First-principles data

ordered Sn0.125Ge0.75Si0.125 in Cm, no. 8
functional: DFT (PBEsol)
shortest distance from Sn to its first shell of neighbours: 2.542 Å
longest distance from Sn to its first shell of neighbours: 2.611 Å

SnPtTe4 in P2/m
functional: rev-vdW-DF2
shortest distance from Sn to its first shell of neighbours: 2.984 Å
longest distance from Sn to its first shell of neighbours: 3.014 Å

Pb3Sn2S5 in C2/m, +2.25% shear strain between [100] and [010]
functional: r2SCAN meta-GGA
remark: doubtful: the cells may differ in a second way, such as a distortion that only some of them made, so their differences needn't come from the stated change
shortest distance from Sn to its first shell of neighbours: 2.633 Å

ordered Sn0.5Ge0.5S2 in P2/m, no. 10
functional: PBE+D3(BJ)
shortest distance from Sn to its first shell of neighbours: 2.555 Å
longest distance from Sn to its first shell of neighbours: 2.557 Å

Cu2In3Sn in Amm2, no. 38, pressurized to 3 GPa
functional: r2SCAN meta-GGA
remark: doubtful
shortest distance from Sn to its first shell of neighbours: 2.889 Å

Si6GeSn5 in Cm, no. 8
functional: DFT (PBEsol)
shortest distance from Sn to its first shell of neighbours: 2.569 Å
longest distance from Sn to its first shell of neighbours: 2.834 Å

Ag3Zn3Sn2 in Pm, no. 6, (010) in-plane biaxial strain of +0.5%
functional: r2SCAN meta-GGA
remark: doubtful: the cell may not be fully relaxed
shortest distance from Sn to its first shell of neighbours: 2.904 Å
longest distance from Sn to its first shell of neighbours: 3.294 Å

ordered Sn0.4Si0.6 in Cm, no. 8
functional: DFT (PBEsol)
shortest distance from Sn to its first shell of neighbours: 2.572 Å
longest distance from Sn to its first shell of neighbours: 2.807 Å

SnSiGe2 in Cm
functional: DFT (PBEsol)
shortest distance from Sn to its first shell of neighbours: 2.585 Å
longest distance from Sn to its first shell of neighbours: 2.663 Å

PbSnS2 in Cm
functional: DFT (PBEsol)
shortest distance from Sn to its first shell of neighbours: 2.846 Å
longest distance from Sn to its first shell of neighbours: 2.928 Å

ordered Sn0.5Si0.5O2 in P2, no. 3
functional: DFT (PBEsol)
shortest distance from Sn to its first shell of neighbours: 1.929 Å
longest distance from Sn to its first shell of neighbours: 1.952 Å

ordered Sn0.25Si0.25Ge0.5O2 in P2/m, no. 10
functional: DFT (PBE)
shortest distance from Sn to its first shell of neighbours: 2.016 Å
longest distance from Sn to its first shell of neighbours: 2.115 Å